Computed values

With LAK on r2SCAN geometries, we obtain for P-4m2 Si3Ge with 7.5×10²⁰ O atoms/cm³ occupying 2.08% of the Si positions (ordered alloy, periodic array of neutral dopants, site beside 2 Si and 2 Ge, at the undoped r2SCAN lattice, site symmetry mm2, no spin-orbit coupling) (remark: not checked against measurements; one dopant per cell can't show mixed charge states) a number of free carriers per dopant atom in the host bands of 0.00.
Calculations on a Mg_Al-N_O pair in θ-Al2O3 (C2/m) (charge +1, spin 1/2, on the O site with 3 Al at a mean 1.83 Å and the Al site with 6 O at a mean 1.93 Å, about C1 symmetry, nucleus: Al with 5 O at 1.87 to 1.93 Å and 1 N at 2.10 Å, 2.1 Å from the atom with the most spin) with HSE06 hybrid DFT yield an aluminum-27 nuclear quadrupole coupling eQV_zz/h of 3.53 MHz, an asymmetry parameter of the electric-field-gradient (EFG) tensor of 0.61, a N↑ − N↓ in the atom's Voronoi cell of -0.001 electrons, a PAW-sphere s spin population of the atom of -0.001 electrons, an atomic p spin population ρp (PAW sphere) of -0.002 electrons and a d-orbital spin population in the atom's PAW sphere of 0.001 electrons.
Calculations on the reaction Al-O + HCl → Al-Cl + H-O of one molecule with one Al-O bond in Al2SiO5 (amorphous) (at one 1.91 Å bond picked as typical, with the attacked Al bonded to 6 O, and the leaving O to 3 Al at angles of 95° and 164° to the bond) with r2SCAN+rVV10 (remark: this method missed its lab check on reaction energies; a learned potential made the glass; other bonds change too; the search is unsure in glasses with a metal; the molecule falls apart with no barrier) yield a Gibbs free energy of reaction at 25 °C with each gas at 1 bar of 1.53 eV, a Gibbs free energy of reaction at 400 °C with each gas at 1 bar of 2.16 eV and a Gibbs free energy of reaction at 900 °C with each gas at 1 bar of 2.98 eV.
With r2SCAN meta-GGA, we obtain for an O atom (of a hydroxyl; neighbours In at 2.18 Å (which has 5 O), In at 2.21 Å (5 O); H at 0.970 Å; 0.97 Å from the defect) at interstitial H (charge -1; as a hydroxyl; nearest metals Ga at 2.3 Å, In at 2.5 Å, In at 2.5 Å, In at 2.8 Å and Ga at 3.1 Å) in a-InGaO (In:Ga = 1:2) (remark: such values missed their lab check; a learned potential made the glass; metals trap two of the electrons, and in HSE06 such forms are almost never as stable as charge +1; includes a lasting rearrangement of the glass) a ¹⁷O NMR quadrupolar coupling parameter C_Q of 7.20 MHz and an EFG tensor asymmetry of 0.70.
With PBEsol on r2SCAN+rVV10 geometries, we obtain for Al-doped 180° (010) domain wall (Al on the Hf site) in the polar orthorhombic Pca2_1 phase of Hf0.5Zr0.5O2 (with the tetragonal pattern kept and the polar layers in register, cations ordered in planes that alternate along c, at -1% biaxial strain across the polar axis, charge -1, defect at (0, 0, 0) of the non-polar parent's cell, one defect per 53 Å² of wall, wall moving with oxygen staying in its cation tetrahedron) (remark: not checked against measurements; the wall slides freely from some places; uncorrected for its images' field, which can attract the wall) a highest overall energy barrier for domain-wall motion past the defect in the easier direction of 0.433 eV and an Ea for domain-wall motion past the defect (overall, hard direction) of 0.434 eV.
Calculations on fluorinated TiO2(anatase)(001), 4.7 nm⁻² terminal F, loaded with 0.8 nm⁻² HF (1.28 nm² cell) with RPBE//r2SCAN+rVV10 (remark: a rebuilt layer, which a real surface needn't reach) yield a vacuum level offset between the modified and unmodified surfaces (modified minus unmodified), referenced to the bulk-like region of the slab of -0.16 eV.
Calculations on the recoil ejection of HfF5 from the surface of originally bare monoclinic HfO2(-111) on which O has been replaced by 2 F at 10.7 per nm² (kick along the outward normal to the group HfF5 as a whole with ligands that it shared with its neighbours, which has 2 Hf-F and 3 F-Hf bonds to the surface and whose Hf lies 1.89 Å below the highest atom, 1.31 nm² cell at 0 K) with r2SCAN molecular dynamics (remark: not checked against measurements) yield a residual outward E_trans of escaped HfF4 (est., E_recoil = 9.723 eV) of 1.74 eV, a residual outward E_trans of escaped HfF4 (est., E_recoil = 11.86 eV) of 4.20 eV and a residual outward E_trans of escaped HfF4 (est., E_recoil = 19.76 eV) of 11.86 eV.
With binary-encounter-Bethe (BEB) theory on G0W0 levels//ωB97X-D3(BJ), we obtain for gaseous InH(OiPr) (name: hydrido(isopropoxo)indium) (remark: not checked against measurements) a total ionization cross section at an incident electron energy of 8 eV of 0.0218 Å², a total ionization cross section at an incident electron energy of 10 eV of 0.334 Å², a total ionization cross section at an incident electron energy of 12 eV of 0.985 Å², a total ionization cross section at an incident electron energy of 15 eV of 2.59 Å², a total ionization cross section at an incident electron energy of 20 eV of 5.94 Å² and a total ionization cross section at an incident electron energy of 30 eV of 10.7 Å².
Calculations on an O atom (bonded to C and Si) of intact adsorbed Si(nPr)(OMe)3 on Ru(0001)-(2×2) with 0.25 ML of O in hcp sites (coverage 0.57 per nm²) with r2SCAN+rVV10 yield an interatomic distance between bonded O and C atoms of 1.43 Å, an interatomic distance between bonded O and Si atoms of 1.62 Å and a vertical offset Δz from the highest non-H atom of the pre-adsorption surface of 3.4 Å.
With RPBE//rev-vdW-DF2, we obtain for TiCpCl3 adsorbed on Si-terminated C54-TiSi2(111) precovered with 3.3 (Cp) per nm² (1.82 nm² cell) (remark: the same calculation in rev-vdW-DF2 missed its lab check on clean surfaces) a binding energy to the surface (negative if bound) of 0.81 eV.
With LAK with a full core hole on r2SCAN geometries, we obtain for an O atom (neighbours In at 2.10 Å (which has 6 O), In at 2.18 Å (6 O), In at 2.19 Å (5 O), In at 2.64 Å (6 O)) in amorphous oxide with a metal composition of In:Ga:Zn = 3:2:1 (defect-free, quenched sample 8, 1 eV broadening, energy scale calibrated to ZnO's measured peak) (remark: not checked against measurements; a learned potential made the glass) a peak absorption cross section at the oxygen K edge (1st peak out of 3) of 1.05 Mb, an oxygen K-edge photoabsorption cross section at peak 2 of 3 of 0.63 Mb and an oxygen K-edge X-ray absorption cross section at peak 3 of 3 of 0.63 Mb.
With r2SCAN+rVV10//rev-vdW-DF2, we obtain for SiH(CH3)3(ads) on I-precovered Mo(110) with an I areal density of 5.3 × 10^14 cm⁻² (1.12 nm² cell) (remark: the same calculation in rev-vdW-DF2 missed its lab check on clean surfaces; an adsorbed state may be short-lived; it may split as it lands) a change in adsorption energy relative to the clean surface (positive = weaker binding) of 0.19 eV.
Calculations on a bilayer of GaSe-type GaInTe2 (Te-Ga-In-Te from the bottom) in AbbA CaaC stacking (sites lettered from the bottom, anions in capitals) with rev-vdW-DF2 (remark: not checked against measurements) yield a potential step ΔV (upper minus lower vacuum) of -132.4 mV, an ω_shear (rigid layers) of 12.0 cm-1 and an interlayer breathing mode of rigid layers of 20.6 cm-1.
Calculations on SiHCH3(ads) on the mixed Mo–Si termination of tetragonal MoSi2(110) with optB88-vdW//rev-vdW-DF2 (remark: the same calculation in rev-vdW-DF2 missed its lab check) yield a ΔEf (vs. CH4(g), SiH4(g), H2(g)) of -0.80 eV.
Calculations on the gas-phase dissociative ionization e⁻ + W(CO)5(SMe2) → W(CO)4(SMe2) + CO⁺ + 2 e⁻ with r2SCAN-D4//ωB97X-D3(BJ) (remark: not checked against measurements) yield a thermochemical reaction threshold ΔE(0 K) of 15.77 eV.
Calculations on the reaction Zr(CH3O)* + H* → Zr* + CH3OH* on Al-terminated D023-ZrAl3(110) with harmonic transition-state theory on r2SCAN+rVV10//rev-vdW-DF2 (remark: the same calculation in rev-vdW-DF2 missed its lab check on barriers; the saddle is only one stage's, and another may be higher; DFT didn't follow the whole path) yield a 200 °C forward rate constant per site at unit coverages, log10(k/s⁻¹) of -12.7, a 300 °C forward rate constant per site at unit coverages, log10(k/s⁻¹) of -8.3, a 400 °C forward rate constant per site at unit coverages, log10(k/s⁻¹) of -5.3 and a log₁₀(k_−1/s⁻¹), reverse step, per site with θ = 1 for each reacting adsorbate, T = 300 °C of 9.1.
With r2SCAN meta-GGA, we obtain for silver hopping between interstitial positions in rutile SnO2 (P4_2/mnm) (path: the lowest for long-range travel along one line, charge +1) (remark: not checked against measurements) a migration energy barrier of 0.12 eV, a pressure derivative of the migration barrier, dE_m/dP of 1.3 Å³, a biaxial strain sensitivity of the activation energy for migration, (001) plane, tension positive of -29 meV/%, a smallest signed change in migration barrier per unit tensile strain over all orientations, uniaxial stress along [100] of -14 meV/% and a largest (most positive) strain coefficient of the migration energy among orientations, under uniaxial tension along [100] of 3 meV/%.
Calculations on the aqueous conversion of [Ga(C5H8NO2)(H2O)4]²⁺ (octahedral, singlet, ligand bound by 1 amine N and 1 carboxyl O) to [Ga(C5H9NO2)(OH)(H2O)4]²⁺ (octahedral, singlet, ligand bound by 1 carboxyl O, protonated at amine N) (balanced by liquid water; ligand, in any protonation state: L-prolinate) with PBE0-D3(BJ)/SMD//B3LYP-D4 with no outer waters (remark: not checked against measurements) yield a standard ΔG at 25 °C of 2.5 kJ/mol.
With r2SCAN meta-GGA, we obtain for an In atom (bonded to 5 O; 2.86 Å from the defect) at interstitial H (charge -1; as H on metal; nearest metals Ga at 1.6 Å, In at 2.1 Å, In at 2.9 Å, Zn at 3.4 Å and Ga at 3.7 Å) in amorphous oxide with a metal composition of In:Ga:Zn = 2:1:3 (remark: not checked against measurements; a learned potential made the glass; usually not the lowest form at this charge; includes a lasting rearrangement of the glass; without the cell's charged background, about 0.2 eV higher per unit of positive charge; with the core hole its sign may differ) an initial-state In 1s core-level shift (CLS) from the mean In binding energy in the defect-free film of 0.30 eV and an initial-state In 1s core-level shift (CLS) from the same atom's binding energy in the pristine structure of -0.26 eV.
Calculations on a Ga_As-H_i pair in cubic GaAs (net spin 1 μB at charge 0 and 0 μB at charge -1) with r2SCAN meta-GGA (remark: such barriers missed their lab check, and real ones can be far lower) yield a classical electron capture barrier at charge 0 from the configuration coordinate diagram of 0.21 eV.
Calculations on W at the Ir(111)/TaN(0001) coincidence interface with N-terminated WC-type TaN (one solute atom per 1.02 nm², matched at 16:13 surface cells, rotated by 13.9°, TaN strained by 2.7% and 2.7%) with r2SCAN meta-GGA (remark: this method missed its lab check; an idealized interface, with no sites tried inside the TaN; the fracture surfaces are metastable) yield a solute-induced change in the work of separation per solute atom in the Rice-Wang model, solute on the Ir side after fracture (negative = embrittling) of -0.03 eV and a change in ideal work of separation per area, solute remaining on the Ir surface of 0.00 J/m2.
Calculations on the band of the symmetric C-H stretch of CH3 bonded to C (2 modes per cell) at the reacting site before the step O-H* + (O)2Hf(NEtMe)2* → (O)3Hf(NEtMe)* + HNEtMe (earlier: Hf(NEtMe)4 binds at O-H and loses NEtMe as HNEtMe, then the grafted group loses NEtMe as HNEtMe to another O-H) on a-SiO2 terminated by OH at an areal density of 4.1 nm⁻² (1.5 nm² cell) with DFT (PBEsol) (remark: such values missed their lab check in r2SCAN+rVV10; one small patch, and a learned potential made the glass) yield an intensity-weighted ⟨ν̃_harm⟩ of 2931 cm-1.
With HSE06 hybrid DFT, we obtain for near-interface O vacancy in SiO2/Si(111) (4.5 Å into the amorphous SiO2 from interface 1, at a site bonded to 2 Si, Fermi level at the VBM of Si, against O2 molecules) (remark: one site in one model; not checked against measurements) a formation energy, charge state +2 of 7.80 eV, a formation energy, charge state +1 of 7.20 eV and a formation energy, charge state 0 of 5.34 eV.
Calculations on a Sc_Ga center in cubic Ga7AlAs8 (F-43m) (an ordered alloy, on the 24g site with 4 As neighbours at a mean 2.46 Å, with the pure elements as reservoirs) with rev-vdW-DF2 with HSE06 band edges (remark: not checked against measurements) yield a formation energy with the Fermi level at midgap of -0.44 eV and a preferred defect charge q with the electron chemical potential at mid-gap of 0.00 e.
With HSE06 on r2SCAN geometries, we obtain for beryllium-doped AlP (F-43m) with a dopant concentration of 3.8×10²⁰ atoms/cm³ (1.56% of the aluminum replaced) (periodic array of neutral dopants, at the undoped r2SCAN lattice, no spin-orbit coupling) (remark: not checked against measurements) a penetration of the Fermi level into the valence band of the impurity-free host with as many holes in a uniform negative background of 0.086 eV.
Calculations on an In atom (neighbours O at 2.10, 2.15, 2.20, 2.25 and 2.63 Å; H at 1.98 Å; nearest metal Zn at 3.07 Å; 1.98 Å from the defect) at an O vacancy holding one H (charge 0; as H on metal; the missing O was bonded to 4 In; nearest metals In at 1.9 Å, In at 2.0 Å, In at 2.5 Å, In at 2.9 Å and In at 4.1 Å) in amorphous In-Ga-Zn oxide (In:Ga:Zn = 10:1:1) with HSE06 on r2SCAN geometries (remark: a learned potential made the glass; it may ionize in a larger cell; this form is never the stable one in HSE06) yield an integrated s spin density within the atom's PAW sphere of 0.024 electrons, a p-electron spin moment of the atom within its PAW sphere of 0.018 electrons and a d-orbital spin population in the atom's PAW sphere of 0.011 electrons.
With RPBE//rev-vdW-DF2, we obtain for the conversion of surface-bound Me-amd and H2O into surface-bound HMe-amd and OH on cobalt (0001) (HMe-amd: N,N'-dimethylacetamidine, Me-amd: N,N'-dimethylacetamidinate) (remark: not checked against measurements) a surface reaction energy ΔE, each adsorbate in its own cell of 0.15 eV.
With r2SCAN+rVV10, we obtain for the reaction HF(g) → F(surface) + 1/2 H2(g) on initially clean ZrN(100) after adsorption of 1.2 F atoms per nm² (0.84 nm² cell) (remark: not checked against measurements) an avg. reaction energy, zero to current coverage of -2.45 eV.
With RPBE, we obtain for BAs (F-43m) (under a constant hydrostatic pressure of 4 GPa, in tension along [111], other stresses relaxed, stress and strain counted from the hydrostatic state) (remark: not checked against measurements) an ideal tensile strength σ_ideal at the first Cauchy stress maximum of 29.2 GPa and an engineering tensile strain at peak stress of 15 %.
With LAK on r2SCAN geometries, we obtain for P6_3mc AlN with a substitutional Ge_Al concentration of 6.7×10²⁰ cm⁻³ (1.39% of Al sites) (periodic array of neutral dopants, at the undoped r2SCAN lattice, no spin-orbit coupling) (remark: not checked against measurements) a calculated average majority-spin Ge s-level energy in the gap above the valence-band edge of 4.01 eV, a calculated bottom of the majority-spin Ge s level in the gap above the valence band edge of 3.93 eV, a calculated top of the majority-spin Ge s impurity band in the band gap, measured from the valence band maximum of 4.04 eV, a filling fraction of the majority-spin Ge s state in the bandgap of 100 % and a Ge site projection of the spin-majority Ge s-derived gap state of 35 %.
Calculations on a B_Si-v_Si pair in 3C-SiC (F-43m) (3C polytype, charge -1, spin 1, about Cs symmetry, nucleus: Si with 4 C at 1.84 to 1.90 Å, 3.73 Å from the atom with the most spin, mean of 2 alike) with DD-PBE0 on HSE06 geometries (remark: the ground state is unsure; may be spin-contaminated; the isotropic part lacks core polarization) yield a ²⁹Si Fermi contact term of 13.3 MHz and a silicon-29 dipolar hyperfine coupling constant (A∥ − A_iso)/2 of 0.35 MHz.
Calculations on gaseous SnH3(SiH3) (name: trihydrido(silyl)tin) with G0W0@ωB97X-D3(BJ)//ωB97X-D3(BJ) (remark: not checked against measurements) yield a binding energy of occupied level 2 counted down from the HOMO, degenerate levels counted once of 11.7 eV, a binding energy of occupied level 3 counted down from the HOMO, degenerate levels counted once of 12.9 eV, a binding energy of occupied level 4 counted down from the HOMO, degenerate levels counted once of 16.6 eV and a binding energy of occupied level 5 counted down from the HOMO, degenerate levels counted once of 18.4 eV.